Calculated properties

Calculations on the reaction Ti(C6H6)2(g) + 3 AlH3(N(CH3)3)(g) → Al3Ti(s) + C6H6(g) + 3 N(CH3)3(g) + CH3CH2CH3(g) + 5/4 C2H4(g) + 1/2 CH4(g) with ωB97M-V with measured sublimation enthalpies and rev-vdW-DF2's formation energy of the solid (remark: this method missed its lab check) yield a reaction enthalpy at 298 K of -3.70 eV.
With CCSD(T) with measured sublimation enthalpies and rev-vdW-DF2's formation energy of the solid, we obtain for the reaction Ni(PF3)4(g) + SiH3CH3(g) → NiSi(s) + 4 PF3(g) + H2(g) + CH4(g) a reaction enthalpy at 298 K of 0.37 eV.
Calculations on the reaction Ir(C2H4)2(acac)(g) + 7 NH3(g) → Ir(s) + 7 HCN(g) + 2 CO(g) + 29/2 H2(g) (acac: acetylacetonate) with CCSD(T) with measured sublimation enthalpies yield a reaction enthalpy at 298 K of 13.17 eV.
Calculations on the reaction NiCp(NO)(g) + 11/2 O2(g) → Ni(s) + 5 CO2(g) + 3/2 H2(g) + NO(g) + H2O(g) with ωB97M-V with measured sublimation enthalpies (remark: this method missed its lab check) yield a reaction enthalpy at 298 K of -24.25 eV.
With ωB97M(2) with measured sublimation enthalpies and rev-vdW-DF2's formation energy of the solid, we obtain for the reaction Ta(N(CH3)2)5(g) + 2 SiH3N(CH3)2(g) → TaSi2(s) + 7 CH3NCH2(g) + 13/2 H2(g) (remark: the same calculation in ωB97M-V missed its lab check) a reaction enthalpy at 298 K of 7.76 eV.
With ωB97M-V with measured sublimation enthalpies, we obtain for the reaction Ru(EtCp)(dmpd)(g) + 29/3 O3(g) → Ru(s) + 14 CO2(g) + 9 H2(g) + H2O(g) (dmpd: 2,4-dimethylpentadienyl) (remark: this method missed its lab check) a reaction enthalpy at 298 K of -77.92 eV.
Calculations on the reaction Ti(N(CH3)2)2Cl2(g) + 2 SiH3N(CH3)2(g) → TiSi2(s) + 4 CH3NCH2(g) + 4 H2(g) + 2 HCl(g) with CCSD(T) with measured sublimation enthalpies and rev-vdW-DF2's formation energy of the solid yield a reaction enthalpy at 298 K of 6.11 eV.
With ωB97M(2) with measured sublimation enthalpies and rev-vdW-DF2's formation energy of the solid, we obtain for the reaction 2 Ni(EtCp)2(g) + 3 AlI3(g) + 5/2 H2(g) → Ni2Al3(s) + 4 cyclo[C(CHCH3)CHCHCHCH](g) + 9 HI(g) (remark: the same calculation in ωB97M-V missed its lab check) a reaction enthalpy at 298 K of 10.50 eV.